Crystal  Symmetry  System  measured  Functional  Result
ZnAu3  Pm-3m  -  -  PBEsol  elastic stiffness c44 31.04 GPa; Poisson's ratio from the Hill-averaged bulk and shear moduli 0.434; longitudinal sound velocity vl (polycrystalline) 3.353 km/s; polycrystalline transverse sound velocity 1.147 km/s; θD from elastic constants 153.2 K
AlIn4N5  I4/mmm  -  -  PBEsol  density ρ 7.797 g cm⁻³; mean nearest-neighbor separation 2.184 Å; unit-cell edge length a 3.230 Å; length of lattice vector c 22.71 Å; ⟨dNN⟩ (In site, 6-fold coordination) 2.297 Å
Ga2ScYN4  P2/m  -  -  LDA  G_VRH 82.89 GPa; VRH-averaged elastic modulus E 220.4 GPa
Ag2Fe5Na6O10  P1  -  -  PBE+U  ΔEf -1.39 eV atom⁻¹
NaLaSn2S6  P4/mmm  -  -  PBEsol  near-Fermi-level density of states (DOS, window half-width ≈ 0.2 eV) 0.179 states/eV per atom
lanthanum copper oxyselenide  P4/nmm  fixed LaCuOS cell  LaCuOSe (P4/nmm): hole mass 1.6 m_e (film, 1.7e+21 carriers per cm³, Mg-doped, degenerate, Drude analysis with Hall data, free-carrier absorption)  PBEsol  directionally averaged hole effective mass (harmonic mean) 0.487 m_e
HfReS2Se2  P-6m2  -  -  r²SCAN  near-Fermi-level density of states (DOS, window half-width ≈ 0.2 eV) 0.391 states/eV per atom
CdZnS2  P3m1  -  -  HSE06  calculated lowest direct band-gap energy E_dir 2.276 eV
κ-Fe3AlC  Pm-3m  -  -  LAK  net spin moment 1.22 μB/atom
AlInYN3  Imm2  8 GPa  -  LDA  calculated lowest direct band-gap energy E_dir 1.544 eV
Ga6WTa  C2/m  -  -  r²SCAN  average volume per atom 15.3 Å³ per atom
Hg3Pb2S5  I-4m2  -  -  PBEsol  electron effective mass 0.36 m_e